Crystal & Symmetry & System & Theory & Proportion of heat-carrying phonon scattering due to four-phonon interactions in an r2SCAN BTE calculation at 300 K [%] & Λ at κ_cum/κL = 0.5 (r2SCAN phonon BTE, 300 K) [nm] \\
\hline
lanthanum telluride La₄Te₇ & P4̄b2 & temperature: 300 & r2SCAN+rVV10 & 5.5 & 33.7 \\
Bi3AsS3 & R3m & temperature: 300 & r2SCAN+rVV10 & 12.6 & 23.8 \\